DFT results

CuSi$_{3}$ (space group Cmcm) by r²SCAN → mean atomic volume 16.6 Å³/atom
defect chalcopyrite CdGa$_{2}$Se$_{4}$ by r2SCAN+rVV10 → total magnetic moment per atom 0.00 μ_B/atom
Mo$_{5}$P$_{3}$ (space group Pnma) by r2SCAN+rVV10 → mean atomic volume 14.2 Å³/atom
Fe$_{2}$RuPdP$_{4}$ (space group Pm) by r2SCAN+rVV10 → E$_{f}$ -0.46 eV/atom